DFT results

compound  symmetry  system  functional  remark  result
α-cristobalite SiO2(101) bearing 4.9 F per nm², subsequently dosed with 3.7 HF per nm²  -  recoil ejection of OSiF2(OH) from the surface, whole OSiF2(OH) group kicked along the outward surface normal, 1 O–Si bond to the surface, group's O atom 2.60 Å below the topmost atom, 1.63 nm² cell, 0 K  r²SCAN  not checked against measurements  unrelaxed removal energy of neutral OSiF2(OH) (all atoms fixed) 6.92 eV
a single Ni adatom on Mo(211)  -  -  transition-state theory on PBEsol with r2SCAN+rVV10's prefactor  the same calculation in r2SCAN+rVV10 missed its lab check on barriers  k_hop,2 per path, second-easiest direction (T = 25 °C) 1.1e-12 s⁻¹; k_hop,2 per path, second-easiest direction (T = 100 °C) 8.8e-08 s⁻¹; k_hop,2 per path, second-easiest direction (T = 250 °C) 0.034 s⁻¹; k_hop,2 per path, second-easiest direction (T = 400 °C) 43 s⁻¹
a-In-Zn-O (cation ratio In:Zn = 1:1)  -  O atom (bonded to 3 In and 1 Zn; to 2 In and 1 Zn without the defect; 3.82 Å from the defect) at an O vacancy (charge 0; the missing O was bonded to 1 In and 3 Zn; nearest metals In at 1.9 Å, Zn at 2.0 Å, Zn at 2.3 Å, Zn at 2.4 Å and In at 2.9 Å)  HSE06 on r2SCAN geometries  such values missed their lab check; a learned potential made the glass; it may ionize in a larger cell  C_Q(¹⁷O) 3.21 MHz
hydroxylated monoclinic HfO2(-111), with 2.3 terminal OH and 2.3 bridging OH per nm²  -  band of the O-H stretch of hydrogen-bonded OH bonded to two Hf (the higher in wavenumber of 2 such; one mode per cell) at the reacting site after the step O-H* + Si2Cl6 → O-Si(SiCl3)Cl2* + HCl (SiCl3 = trichlorosilyl), 1.3 nm² cell  GGA-PBEsol  such values missed their lab check in r2SCAN+rVV10; the product may have lower forms  harmonic frequency 3179 cm⁻¹
AlH3(N(CH3)3)(a) → AlH2(N(CH3)3)(a) + H(a) over Ir (111) at a Cl precoverage of 6.8 per nm²  -  periodic surface cell of 1.03 square nanometres  optB88-vdW//rev-vdW-DF2  the same calculation in rev-vdW-DF2 missed its lab check on clean surfaces' barriers; the saddle has no imaginary mode on a rigid slab  transition-state level on the energy profile, with the gas-phase reactant as zero -4.58 eV
atomic H adsorbed on Ru(0001) precovered with 1.9 Me-amd per nm²  -  1.59 nm² cell, Me-amd: N,N'-dimethylacetamidinate  rev-vdW-DF2  this method missed its lab check on clean surfaces; the clean surface's cell may differ in width  E_ads − E_ads(clean surface), positive if weaker 0.09 eV
amorphous SnO2  -  reaction Sn-O + HCl → Sn-Cl + H-O of one molecule with one Sn-O bond, at one 1.92 Å bond picked for a low transition state, with the attacked Sn bonded to 6 O, and the leaving O to 2 Sn at an angle of 140° to the bond, in the product  r2SCAN+rVV10  a learned potential made the glass; other bonds change too; the molecule falls apart with no barrier; the attacked bond doesn't fully break  attacked-Sn Bader charge 2.51 e; Bader charge on the leaving O atom -1.30 e; q_Bader(Cl of the molecule) -0.56 e; QTAIM charge of the transferred H atom 0.66 e
the gas-phase ligand exchange Ti(N(CH3)2)3Cp + AlCl3 → Ti(N(CH3)2)2CpCl + Al(N(CH3)2)Cl2  -  -  PBE0-D3(BJ)//ωB97X-D3(BJ)  not checked against measurements  ΔH_r(T = 298 K) -56.2 kJ mol⁻¹
gas-phase dissociation Ti(tBu)(OMe)3⁺ → Ti(tBu)(OMe)2 + OCH3⁺ (rearranged)  -  -  ωB97M-V//ωB97X-D3(BJ)  not checked against measurements  D(0 K) 4.43 eV
F/NH-terminated β-Si3N4(0001) (6.0 F/nm², 6.0 NH/nm²)  -  etch step (*N)SiF3 + CH3F(g) → *N(CH3) + SiF4(g) (CH3F breaking the last Si-N back bond; once the site has reacted with 2 HF), lateral cell size: 1.50 nm²  r2SCAN+rVV10  charges from the smooth valence density  Bader charge Q_B (reacting Si, TS) 3.26 e; Bader charge Q_B (reacting N, TS) -2.07 e; Bader charge Q_B (reacting C, TS) 0.09 e; Bader charge Q_B (reacting F, TS) -0.77 e
CdTe  F-43m  in tension along [210], other stresses relaxed  r²SCAN  -  relative change in volume ΔV/V_0 under 1% tensile strain 0.2 %; relative change in volume ΔV/V_0 under 2.5% tensile strain 0.6 %; relative change in volume ΔV/V_0 under 5% tensile strain 1.2 %; relative change in volume ΔV/V_0 under 7.5% tensile strain 1.8 %; relative change in volume ΔV/V_0 under 10% tensile strain 2.2 %; relative change in volume ΔV/V_0 under 12.5% tensile strain 2.6 %
N diffusion away from the bulk at the Si-terminated NbSi2(10-12) surface  -  initial state: most stable subsurface site down to 2.15 Å, final state: most stable surface site, 1.0 N atoms nm⁻²  BEEF-vdW + harmonic transition-state theory on rescaled rev-vdW-DF2 geometries and vibrations  not checked against measurements  log10 k (k in s⁻¹) at 200 °C 8.1; log10 k (k in s⁻¹) at 300 °C 9.0; log10 k (k in s⁻¹) at 400 °C 9.6